First-principles data

According to PET-MAD-S 1.6 (machine-learned potential), ordered Ga0.75Al0.25N [No. 156] ((0001) in-plane biaxial strain of +2.4%, no out-of-plane cell relaxation) has an energy relative to the unstrained cell of 18.47 meV/atom and a mean in-plane stress, positive in tension of 10.55 GPa.